DFT results

Q: What does WC give for MgSc2V2Cd in No. 65 (+1.6% (001) biaxial strain)?
A: The density of states within about 0.2 eV of the Fermi level is 0.625 states/eV per atom.

Task: estimate the r²SCAN+rVV10 result for TaNb2N3 in No. 71 (pressurized to 2 GPa).
Answer: density of states within about 0.2 eV of the Fermi level 0.439 states/eV per atom